Computed values

When fcc Rh(100) with one adsorbed Al atom per cell (116 Å² surface cell) is calculated with r2SCAN, the d(Rh–Al), mean over bonds between added atoms and substrate is 2.43 Å.